Calculated properties

Task: estimate the LDA result for Al2AsP in P3m1.
Answer: formation energy per atom -0.5 eV/atom

Q: What does r²SCAN give for a neutral hydrogen interstitial defect in wurtzite MgTe in P63mc (periodic cell with 36 atoms)?
A: The largest host-atom relaxation distance is 0.710 angstrom.